DFT results

Crystal & Space group & Theory & Volume per atom [Å³/atom] \\
\hline
orthorhombic Ba$_6$NiBi$_2$ & Amm2 & r2SCAN & 42.6 \\